DFT results

hybrid DFT (HSE06) gives an interstitial H atom in o-hafnia (Pca21, No. 29) (net spin 0 μB at charge +1 and 1 μB at charge 0) (remark: one charge is never the lowest (negative U); such energies were too low in their lab check) a vertical electron photoionization energy of the defect in charge state 0 of 2.20 eV and a vertical emission energy for radiative capture of a hole by the defect in charge state 0 of 3.89 eV.